Relaxed structures from a DFT study of Ge on As's site at the Ga core of the Lomer edge dislocation in GaAs (F-43m)

They can include metastable forms and reference structures, such as a clean host or a free molecule. Learned potentials proposed many of the starting structures, and made any amorphous part.

The defect in the dipole's cell (As279Ga280Ge, net moment 1 μB), relaxed in r2SCAN:
560
Lattice="19.9079 -20.1493 -2.0116 19.9108 20.1493 1.9971 0 0 16.0337" pbc="T T T"
Ga 19.956 -18.012 0.003
As 22.052 -16.578 -0.018
As 18.076 -16.517 -0.007
Ga 20.442 -12.257 -0.007
Ga 24.433 -12.294 -0.008
Ga 16.546 -12.143 -0.005
Ga 12.63 -11.977 -0.003
As 26.511 -10.887 -0.011
As 18.534 -10.758 -0.007
As 22.455 -10.818 -0.01
As 10.613 -10.672 -0.002
As 14.637 -10.677 -0.004
Ga 8.632 -6.676 -0.001
Ga 12.6 -6.673 -0.005
Ga 16.5 -6.565 -0.007
Ga 20.368 -6.478 -0.009
Ga 24.378 -6.471 -0.01
Ga 28.469 -6.378 -0.011
Ga 32.584 -6.376 -0.012
As 10.612 -5.362 -0.004
As 6.723 -5.223 -0.002
As 14.505 -5.224 -0.006
As 18.355 -5.038 -0.007
As 22.318 -5.029 -0.009
As 26.356 -4.975 -0.01
As 34.693 -4.974 -0.012
As 30.525 -4.854 -0.011
Ga 9.399 -1.234 -0.006
Ga 11.834 -1.234 -0.003
Ga 5.543 -0.817 -0.002
Ga 15.678 -0.819 -0.006
Ga 1.541 -0.748 0.004
Ga 19.691 -0.742 -0.007
Ga 23.727 -0.698 -0.009
Ga 37.327 -0.698 -0.01
Ga 27.818 -0.619 -0.01
Ga 33.235 -0.619 -0.011
As 19.555 -19.427 1.997
Ga 22.263 -15.166 1.994
Ga 18.294 -15.101 1.997
As 20.334 -13.684 1.994
As 24.349 -13.749 1.993
As 16.477 -13.521 1.999
Ga 18.532 -9.364 1.997
Ga 22.455 -9.372 1.994
Ga 26.501 -9.397 1.993
Ga 10.614 -9.33 2.002
Ga 14.627 -9.331 2
As 8.602 -8.016 2.003
As 12.621 -8.013 2
As 16.579 -7.933 1.998
As 20.471 -7.902 1.996
As 24.464 -7.932 1.994
As 28.511 -7.876 1.993
Ga 10.618 -4.032 1.999
Ga 6.851 -3.865 2.004
Ga 14.39 -3.862 1.997
Ga 18.161 -3.625 1.997
Ga 22.13 -3.597 1.995
Ga 26.221 -3.519 1.994
Ga 34.835 -3.517 1.992
Ga 30.528 -3.359 1.993
As 8.791 -2.507 2.001
As 12.441 -2.515 1.999
As 5.122 -2.207 2.007
As 16.112 -2.211 1.998
As 20.048 -2.148 1.997
As 24.057 -2.117 1.996
As 36.994 -2.118 1.993
As 28.222 -2.022 1.994
As 32.829 -2.023 1.992
Ga 8.188 1.92 2.001
Ga 13.047 1.916 1.999
Ga 4.069 2.06 2.031
Ga 17.179 2.1 1.997
Ga 21.19 2.146 1.997
Ga 25.127 2.207 1.996
Ga 35.925 2.205 1.992
Ga 28.791 2.683 1.994
Ga 32.259 2.681 1.994
As 10.623 3.114 1.998
As 6.241 3.47 1.991
As 14.993 3.468 1.999
As 19.097 3.585 1.998
As 23.067 3.638 1.997
As 26.768 3.934 1.995
As 34.281 3.932 1.993
As 30.525 4.278 1.994
Ga 8.604 7.718 2.001
Ga 12.635 7.722 2
Ga 16.71 7.867 1.999
Ga 20.701 7.901 1.997
Ga 24.594 8.008 1.996
Ga 28.509 8.172 1.996
As 10.618 9.246 2
As 14.631 9.267 1.999
As 18.688 9.338 1.999
As 22.608 9.397 1.997
As 26.501 9.471 1.996
Ga 24.639 13.587 1.997
Ga 16.763 13.68 1.999
Ga 20.77 13.676 1.997
As 18.819 15.121 1.998
As 22.783 15.114 1.996
Ga 19.957 -18.013 3.99
As 22.056 -16.582 4.003
As 18.076 -16.518 3.999
Ga 20.443 -12.258 3.996
Ga 24.433 -12.294 3.995
Ga 16.546 -12.143 4.002
Ga 12.631 -11.978 4.004
As 26.511 -10.888 3.997
As 18.534 -10.758 4
As 22.455 -10.818 3.997
As 10.613 -10.673 4.006
As 14.637 -10.677 4.003
Ga 8.631 -6.676 4.008
Ga 12.6 -6.67 4.004
Ga 16.499 -6.564 4.002
Ga 20.368 -6.478 4
Ga 24.378 -6.471 3.998
Ga 28.469 -6.378 3.997
Ga 32.585 -6.375 3.997
As 10.61 -5.36 4.005
As 6.721 -5.222 4.008
As 14.505 -5.222 4.003
As 18.356 -5.038 4.001
As 22.318 -5.028 4
As 26.356 -4.975 3.998
As 34.695 -4.973 3.996
As 30.526 -4.853 3.997
Ga 9.408 -1.243 4.006
Ga 11.847 -1.243 4.007
Ga 5.566 -0.799 4.008
Ga 15.678 -0.819 4.002
Ga 1.602 -0.714 4.009
Ga 19.691 -0.742 4.001
Ga 23.726 -0.698 4
Ga 37.327 -0.693 3.995
Ga 27.817 -0.619 3.998
Ga 33.233 -0.62 3.996
As 7.769 0.536 4.003
As 13.482 0.534 4.005
Ge 3.674 0.694 4.002
As 17.555 0.697 4.001
As 21.585 0.746 4.001
As 25.621 0.818 4
As 35.426 0.816 3.995
As 29.28 1.346 3.998
As 31.767 1.343 3.998
Ga 10.621 4.638 4.005
Ga 6.411 4.898 4.005
Ga 14.832 4.912 4.003
Ga 18.884 5.009 4.002
Ga 22.849 5.054 4.001
Ga 26.678 5.307 3.999
Ga 34.373 5.305 3.997
Ga 30.526 5.578 3.998
As 8.585 6.215 4.004
As 12.655 6.217 4.004
As 16.796 6.413 4.003
As 20.813 6.478 4.002
As 24.664 6.632 4
As 28.515 6.837 3.999
As 32.536 6.837 3.998
Ga 10.619 10.749 4.004
Ga 14.643 10.758 4.004
Ga 18.687 10.784 4.003
Ga 22.607 10.791 4.001
Ga 26.51 10.816 4.001
As 16.677 12.222 4.004
As 24.561 12.218 4.001
As 12.631 12.276 4.004
As 20.669 12.253 4.002
Ga 22.976 16.534 3.998
Ga 19.021 16.558 3.999
As 21.084 18.009 4.013
As 19.556 -19.407 6.001
Ga 22.259 -15.151 5.998
Ga 18.293 -15.101 6.003
As 20.329 -13.678 6.002
As 24.349 -13.744 6.001
As 16.477 -13.521 6.006
Ga 18.532 -9.363 6.004
Ga 22.455 -9.372 6.001
Ga 26.501 -9.397 6.001
Ga 10.615 -9.33 6.009
Ga 14.627 -9.331 6.007
As 8.602 -8.017 6.011
As 12.621 -8.014 6.007
As 16.579 -7.933 6.006
As 20.471 -7.902 6.004
As 24.464 -7.931 6.002
As 28.511 -7.875 6.002
Ga 10.616 -4.032 6.013
Ga 6.852 -3.869 6.017
Ga 14.39 -3.861 6.008
Ga 18.161 -3.625 6.005
Ga 22.13 -3.597 6.004
Ga 26.221 -3.519 6.002
Ga 34.836 -3.517 6.001
Ga 30.528 -3.359 6.001
As 8.791 -2.508 6.009
As 12.44 -2.516 6.016
As 5.126 -2.211 6.004
As 16.112 -2.211 6.007
As 20.048 -2.148 6.005
As 24.057 -2.117 6.004
As 36.993 -2.117 5.998
As 28.222 -2.022 6.002
As 32.829 -2.023 6.001
Ga 8.188 1.919 6.008
Ga 13.045 1.917 6.009
Ga 4.075 2.057 5.981
Ga 17.178 2.1 6.006
Ga 21.19 2.146 6.005
Ga 25.127 2.207 6.005
Ga 35.925 2.205 5.997
Ga 28.791 2.683 6.002
Ga 32.259 2.681 6.001
As 10.624 3.112 6.01
As 6.244 3.469 6.016
As 14.992 3.468 6.008
As 19.097 3.585 6.006
As 23.067 3.638 6.005
As 26.768 3.934 6.003
As 34.281 3.932 6.001
As 30.525 4.278 6.002
Ga 8.604 7.718 6.008
Ga 12.635 7.722 6.008
Ga 16.71 7.867 6.007
Ga 20.701 7.901 6.006
Ga 24.594 8.008 6.004
Ga 28.509 8.171 6.004
As 10.618 9.245 6.009
As 14.631 9.267 6.008
As 18.688 9.338 6.007
As 22.608 9.398 6.005
As 26.501 9.471 6.005
Ga 24.635 13.588 6.005
Ga 16.768 13.685 6.008
Ga 20.772 13.68 6.006
As 18.822 15.127 6.006
As 22.784 15.12 6.004
Ga 19.952 -18.008 8.006
As 22.044 -16.569 8.005
As 18.074 -16.514 8.008
Ga 20.441 -12.254 8.006
Ga 24.433 -12.29 8.004
Ga 16.546 -12.143 8.01
Ga 12.631 -11.977 8.013
As 26.511 -10.885 8.006
As 18.532 -10.756 8.008
As 22.454 -10.816 8.006
As 10.614 -10.672 8.014
As 14.637 -10.677 8.01
Ga 8.633 -6.678 8.017
Ga 12.6 -6.674 8.013
Ga 16.499 -6.564 8.01
Ga 20.368 -6.478 8.008
Ga 24.378 -6.47 8.006
Ga 28.469 -6.378 8.006
Ga 32.584 -6.375 8.005
As 10.613 -5.363 8.015
As 6.725 -5.227 8.02
As 14.504 -5.224 8.012
As 18.356 -5.038 8.009
As 22.318 -5.028 8.008
As 26.356 -4.975 8.006
As 34.694 -4.973 8.004
As 30.525 -4.853 8.005
Ga 9.398 -1.234 8.015
Ga 11.833 -1.233 8.016
Ga 5.541 -0.821 8.012
Ga 15.678 -0.819 8.011
Ga 1.546 -0.748 8.01
Ga 19.691 -0.742 8.01
Ga 23.727 -0.698 8.008
Ga 37.327 -0.698 8.002
Ga 27.817 -0.619 8.007
Ga 33.235 -0.619 8.004
As 7.744 0.529 8.008
As 13.482 0.533 8.012
As 3.669 0.703 8.022
As 17.555 0.696 8.01
As 21.585 0.746 8.009
As 25.621 0.818 8.009
As 35.43 0.818 8.002
As 29.281 1.345 8.007
As 31.769 1.344 8.006
Ga 10.622 4.639 8.014
Ga 6.413 4.909 8.011
Ga 14.832 4.912 8.012
Ga 18.884 5.009 8.01
Ga 22.849 5.054 8.01
Ga 26.678 5.307 8.008
Ga 34.373 5.305 8.005
Ga 30.526 5.578 8.006
As 8.588 6.218 8.016
As 12.655 6.217 8.013
As 16.795 6.413 8.012
As 20.813 6.478 8.01
As 24.663 6.632 8.009
As 28.515 6.837 8.008
As 32.535 6.838 8.006
Ga 10.619 10.749 8.013
Ga 14.643 10.758 8.012
Ga 18.687 10.785 8.011
Ga 22.608 10.791 8.009
Ga 26.51 10.817 8.009
As 16.678 12.222 8.012
As 24.561 12.219 8.009
As 12.631 12.276 8.012
As 20.669 12.252 8.009
Ga 22.981 16.536 8.01
Ga 19.018 16.556 8.014
As 21.084 18.006 7.997
As 19.553 -19.404 10.013
Ga 18.292 -15.098 10.013
Ga 22.259 -15.147 10.01
As 20.329 -13.676 10.011
As 24.347 -13.742 10.009
As 16.476 -13.519 10.015
Ga 18.531 -9.362 10.013
Ga 22.455 -9.371 10.011
Ga 26.501 -9.395 10.01
Ga 30.528 -9.398 10.009
Ga 10.615 -9.331 10.019
Ga 14.627 -9.333 10.016
As 8.604 -8.018 10.022
As 12.623 -8.016 10.016
As 16.578 -7.933 10.014
As 20.471 -7.902 10.012
As 24.464 -7.93 10.011
As 28.511 -7.875 10.01
Ga 10.617 -4.03 10.019
Ga 6.845 -3.862 10.021
Ga 14.388 -3.861 10.015
Ga 18.16 -3.625 10.014
Ga 22.13 -3.597 10.012
Ga 26.22 -3.519 10.011
Ga 34.833 -3.518 10.009
Ga 30.527 -3.359 10.01
As 8.792 -2.513 10.015
As 12.439 -2.513 10.019
As 5.12 -2.215 10.019
As 16.111 -2.212 10.015
As 20.048 -2.148 10.014
As 24.057 -2.117 10.012
As 36.992 -2.116 10.007
As 28.222 -2.022 10.011
As 32.829 -2.022 10.009
Ga 8.179 1.907 10.014
Ga 13.046 1.914 10.016
Ga 4.053 2.087 10.023
Ga 17.178 2.1 10.014
Ga 21.19 2.146 10.013
Ga 25.128 2.207 10.013
Ga 35.924 2.205 10.006
Ga 28.791 2.683 10.011
Ga 32.259 2.681 10.01
As 10.617 3.108 10.016
As 6.238 3.465 10.015
As 14.992 3.468 10.016
As 19.097 3.585 10.015
As 23.067 3.638 10.014
As 26.768 3.934 10.012
As 34.281 3.933 10.009
As 30.525 4.279 10.011
Ga 8.604 7.721 10.018
Ga 12.635 7.722 10.017
Ga 16.71 7.867 10.016
Ga 20.701 7.901 10.014
Ga 24.594 8.009 10.013
Ga 28.509 8.172 10.012
As 10.619 9.247 10.018
As 14.631 9.267 10.016
As 18.688 9.338 10.015
As 22.609 9.397 10.013
As 26.502 9.471 10.013
Ga 24.638 13.588 10.013
Ga 16.765 13.681 10.017
Ga 20.77 13.676 10.015
As 18.819 15.122 10.015
As 22.782 15.115 10.012
Ga 19.951 -18.006 12.02
As 22.044 -16.568 12.015
As 18.073 -16.513 12.017
Ga 20.441 -12.253 12.015
Ga 24.433 -12.29 12.016
Ga 16.546 -12.143 12.02
Ga 12.63 -11.977 12.022
As 26.511 -10.886 12.014
As 18.532 -10.756 12.017
As 22.454 -10.816 12.015
As 10.614 -10.672 12.023
As 14.637 -10.678 12.02
Ga 8.632 -6.674 12.025
Ga 12.599 -6.674 12.021
Ga 16.499 -6.565 12.018
Ga 20.368 -6.478 12.017
Ga 24.378 -6.47 12.015
Ga 28.469 -6.378 12.014
Ga 32.584 -6.376 12.014
As 10.614 -5.363 12.022
As 6.726 -5.223 12.025
As 14.504 -5.224 12.02
As 18.355 -5.038 12.018
As 22.318 -5.028 12.017
As 26.356 -4.975 12.015
As 34.694 -4.973 12.013
As 30.525 -4.853 12.014
Ga 9.398 -1.238 12.02
Ga 11.833 -1.235 12.023
Ga 5.548 -0.822 12.023
Ga 15.677 -0.82 12.019
Ga 1.538 -0.746 12.022
Ga 19.691 -0.742 12.018
Ga 23.727 -0.698 12.017
Ga 37.324 -0.698 12.012
Ga 27.818 -0.619 12.015
Ga 33.234 -0.619 12.013
As 7.746 0.526 12.02
As 13.481 0.532 12.021
As 3.671 0.693 12.024
As 17.554 0.696 12.018
As 21.585 0.745 12.017
As 25.621 0.818 12.017
As 35.43 0.819 12.012
As 29.281 1.345 12.015
As 31.769 1.345 12.014
Ga 10.617 4.635 12.021
Ga 6.406 4.905 12.02
Ga 14.831 4.911 12.02
Ga 18.883 5.009 12.019
Ga 22.849 5.054 12.018
Ga 26.678 5.307 12.016
Ga 34.372 5.306 12.014
Ga 30.526 5.579 12.015
As 8.583 6.215 12.021
As 12.652 6.215 12.021
As 16.795 6.413 12.02
As 20.813 6.477 12.018
As 24.664 6.632 12.017
As 28.515 6.838 12.016
As 32.535 6.839 12.014
Ga 14.642 10.757 12.021
Ga 18.686 10.783 12.02
Ga 22.609 10.791 12.018
Ga 26.511 10.816 12.018
As 16.677 12.22 12.021
As 24.562 12.218 12.017
As 12.632 12.277 12.021
As 20.669 12.251 12.018
Ga 22.979 16.526 12.017
Ga 19.011 16.553 12.019
As 21.089 18.001 12.015
As 19.554 -19.406 14.024
Ga 18.293 -15.1 14.024
Ga 22.258 -15.149 14.022
As 20.328 -13.676 14.019
As 24.349 -13.744 14.018
As 16.476 -13.52 14.025
Ga 18.532 -9.364 14.022
Ga 22.455 -9.372 14.02
Ga 26.501 -9.397 14.019
Ga 10.615 -9.33 14.028
Ga 14.628 -9.332 14.025
As 8.603 -8.016 14.028
As 12.623 -8.015 14.025
As 16.579 -7.935 14.022
As 20.471 -7.902 14.021
As 24.464 -7.931 14.019
As 28.511 -7.876 14.018
Ga 10.618 -4.03 14.025
Ga 6.845 -3.861 14.029
Ga 14.388 -3.861 14.023
Ga 18.16 -3.625 14.022
Ga 22.13 -3.597 14.021
Ga 26.22 -3.519 14.019
Ga 34.833 -3.518 14.018
Ga 30.528 -3.36 14.018
As 8.793 -2.512 14.026
As 12.439 -2.512 14.027
As 5.119 -2.215 14.028
As 16.111 -2.212 14.023
As 20.048 -2.148 14.022
As 24.057 -2.117 14.021
As 36.992 -2.116 14.017
As 28.222 -2.022 14.019
As 32.829 -2.022 14.018
Ga 8.179 1.908 14.026
Ga 13.046 1.914 14.024
Ga 4.053 2.089 14.026
Ga 17.178 2.1 14.022
Ga 21.19 2.146 14.022
Ga 25.128 2.207 14.021
Ga 35.924 2.206 14.017
Ga 28.791 2.683 14.02
Ga 32.259 2.682 14.019
As 10.617 3.109 14.025
As 6.239 3.466 14.026
As 14.992 3.468 14.024
As 19.097 3.585 14.023
As 23.067 3.638 14.022
As 26.769 3.934 14.02
As 34.281 3.933 14.018
As 30.525 4.279 14.019
Ga 8.605 7.721 14.024
Ga 12.635 7.721 14.024
Ga 16.71 7.866 14.024
Ga 20.701 7.9 14.023
Ga 24.594 8.008 14.021
Ga 28.509 8.172 14.021
As 10.619 9.247 14.024
As 14.631 9.266 14.024
As 18.688 9.337 14.024
As 22.609 9.397 14.022
As 26.501 9.471 14.022
Ga 24.641 13.588 14.022
Ga 16.764 13.681 14.024
Ga 20.771 13.674 14.023
As 18.821 15.122 14.023
As 22.783 15.112 14.021
As 7.745 0.53 16.032
As 13.482 0.533 16.029
As 3.667 0.704 16.024
As 17.555 0.696 16.026
As 21.585 0.746 16.026
As 25.621 0.818 16.026
As 35.43 0.818 16.021
As 29.281 1.345 16.024
As 31.769 1.344 16.023
Ga 10.621 4.64 16.027
Ga 6.415 4.91 16.031
Ga 14.832 4.911 16.028
Ga 18.884 5.009 16.027
Ga 22.849 5.054 16.026
Ga 26.678 5.307 16.024
Ga 34.372 5.306 16.023
Ga 30.526 5.578 16.024
As 8.588 6.22 16.026
As 12.655 6.217 16.028
As 16.795 6.413 16.028
As 20.813 6.477 16.027
As 24.664 6.631 16.025
As 28.516 6.838 16.025
As 32.535 6.838 16.023
Ga 10.619 10.749 16.029
Ga 14.642 10.757 16.029
Ga 18.686 10.783 16.028
Ga 22.609 10.791 16.026
Ga 26.511 10.817 16.026
As 16.677 12.22 16.028
As 24.561 12.218 16.026
As 12.631 12.276 16.029
As 20.669 12.25 16.027
Ga 22.978 16.526 16.025
Ga 19.011 16.552 16.028
As 21.089 18.002 16.026
